TaFe4In (F-43m, cubic), Ta_Fe^{0}, 24-atom host supercell
functional: DFT-PBEsol
mean outward relaxation of the nearest neighbours around the defect: 0.039 Å
max. displacement of host atoms: 0.080 Å

Fe4Co3Ni3 (Pm, monoclinic), Va_Ni^{0} (next to 4 Co, 6 Fe and 2 Ni), 40-atom host supercell
functional: DFT-r2SCAN
remark: doubtful: the cells may differ in a second way, such as a distortion that only some of them made, so their differences needn't come from the stated change
mean outward relaxation of the nearest neighbours around the defect: -0.041 Å
max. displacement of host atoms: 0.449 Å

Nb5C4N (R-3m, rhombohedral), Va_C^{0} (site 2 of 2), 40-atom host supercell
functional: DFT-r2SCAN
mean outward relaxation of the nearest neighbours around the defect: 0.050 Å
max. displacement of host atoms: 0.053 Å

BaIn2Te4 (I422, tetragonal), Va_Te^{0}, 28-atom host supercell
functional: DFT-HSE06
mean outward relaxation of the nearest neighbours around the defect: -0.267 Å
max. displacement of host atoms: 0.357 Å

TaPt (Pmma, orthorhombic), Va_Pt^{0} (site 1 of 2), 24-atom host supercell
functional: DFT-r2SCAN
mean outward relaxation of the nearest neighbours around the defect: -0.014 Å
max. displacement of host atoms: 0.131 Å

SrAgVO4 (P21/m, monoclinic), Va_Ag^{0}, 28-atom host supercell
functional: DFT-PBEsol
mean outward relaxation of the nearest neighbours around the defect: 0.221 Å
max. displacement of host atoms: 0.408 Å

CuGe2P3 (Cc, monoclinic), Va_P^{0} (site 1 of 3), 36-atom host supercell
functional: DFT-r2SCAN
mean outward relaxation of the nearest neighbours around the defect: 0.011 Å
max. displacement of host atoms: 0.324 Å

TiNb15 (Pm-3m, cubic), Va_Nb^{0} (site 1 of 4), 32-atom host supercell
functional: DFT-r2SCAN
mean outward relaxation of the nearest neighbours around the defect: -0.149 Å
max. displacement of host atoms: 0.149 Å

TiMo5Al2 (R-3m, rhombohedral), Va_Mo^{0} (next to 4 Al, 9 Mo and 1 Ti), 32-atom host supercell
functional: DFT-r2SCAN
remark: doubtful: a label or description may not fit the structure that was computed
mean outward relaxation of the nearest neighbours around the defect: -0.107 Å

ordered Mg0.75Zn0.25O (P-43m, cubic), Va_Zn^{0}, 32-atom host supercell
functional: DFT-r2SCAN
mean outward relaxation of the nearest neighbours around the defect: 0.265 Å
max. displacement of host atoms: 0.265 Å

Al2B5N7 (Cm, monoclinic), Va_N^{0} (site 1 of 4), 70-atom host supercell
functional: r2SCAN+rVV10
mean outward relaxation of the nearest neighbours around the defect: -0.031 Å
max. displacement of host atoms: 0.178 Å

Zr3PbO8 (I-42m, tetragonal), Va_O^{0} (4-fold site), 24-atom host supercell
functional: DFT-HSE06
mean outward relaxation of the nearest neighbours around the defect: -0.103 Å
max. displacement of host atoms: 0.480 Å

W4Ni9 (R-3m, rhombohedral), Va_W^{0} (16-fold site), 52-atom host supercell
functional: DFT-r2SCAN
mean outward relaxation of the nearest neighbours around the defect: -0.012 Å
max. displacement of host atoms: 0.083 Å

ordered LiIn0.5Ga0.5Se2 (I-4, tetragonal), Va_In^{0}, 40-atom host supercell
functional: DFT-r2SCAN
mean outward relaxation of the nearest neighbours around the defect: -0.580 Å
max. displacement of host atoms: 0.786 Å

ZrFeRhGa (F-43m, cubic), Va_Fe^{0}, 32-atom host supercell
functional: DFT-r2SCAN
mean outward relaxation of the nearest neighbours around the defect: -0.021 Å
max. displacement of host atoms: 0.081 Å

NaGeCl3 (R3c, rhombohedral), Va_Cl^{0}, 30-atom host supercell
functional: DFT-r2SCAN
mean outward relaxation of the nearest neighbours around the defect: -0.323 Å
max. displacement of host atoms: 0.328 Å

TiTa2NbC4 (R3m, rhombohedral), Nb_Ta^{0} (site 1 of 2), 32-atom host supercell
functional: DFT-r2SCAN
mean outward relaxation of the nearest neighbours around the defect: 0.011 Å
max. displacement of host atoms: 0.012 Å

W3VS4Se4 (Cm, monoclinic), Va_W^{0} (site 1 of 3), 24-atom host supercell
functional: r2SCAN+D3(BJ)
mean outward relaxation of the nearest neighbours around the defect: 0.030 Å
max. displacement of host atoms: 0.399 Å

MgZrRhCu (F-43m), neutral Cu-on-Mg antisite, 32-atom cell
functional: DFT-r2SCAN
mean outward relaxation of the nearest neighbours around the defect: -0.015 Å
max. displacement of host atoms: 0.044 Å

PuO2 (Fm-3m, cubic), Va_O^{0}, 24-atom host supercell
functional: DFT-PBEsol
mean outward relaxation of the nearest neighbours around the defect: 0.060 Å
max. displacement of host atoms: 0.124 Å

Yb3Pd4 (R-3, rhombohedral), Va_Pd^{0} (site 1 of 3), 28-atom host supercell
functional: DFT-r2SCAN
mean outward relaxation of the nearest neighbours around the defect: -0.031 Å
max. displacement of host atoms: 0.059 Å

TaWIr6 (P-6m2, hexagonal), Va_Ir^{0} (site 1 of 2), 24-atom host supercell
functional: DFT-r2SCAN
mean outward relaxation of the nearest neighbours around the defect: -0.024 Å
max. displacement of host atoms: 0.077 Å

Al2O3 (Pm, monoclinic), Va_O^{0} (site 3 of 9), 30-atom host supercell
functional: DFT-HSE06
mean outward relaxation of the nearest neighbours around the defect: -0.090 Å
max. displacement of host atoms: 0.423 Å

CoAl6Ge2 (P31m, trigonal), Al_Ge^{0}, 27-atom host supercell
functional: DFT-r2SCAN
mean outward relaxation of the nearest neighbours around the defect: -0.026 Å
max. displacement of host atoms: 0.070 Å